optB88-vdW//r2SCAN+rVV10 predicts that MoCl5 adsorbed on a full inhibitor layer of acetone (bound by acetone → C3H5O* + ½ H2; 3.4 per nm²) on clean TiN(100) surface (1.78 nm² of surface per supercell) (remark: not checked against measurements) has a molecular adsorption energy, E(surface + molecule) − E(surface) − E(molecule) of -2.37 eV.